Computed values

Calculations on an oxygen vacancy (V_O) in the vicinity of the β-Ga$_2$O$_3$($\bar{2}$01)/amorphous Al$_2$O$_3$ interface (distance to interface 2 = 3.4 Å, in a-Al$_2$O$_3$, Al coordination number 3) with TASK (remark: one site in one model; a nearby site is lower; a lower state of another sort isn't counted; a lower structure may be missing; the same calculation in HSE06 missed its lab check) yield a transition level above valence band of β-Ga2O3 (+2/0) of 3.55 eV.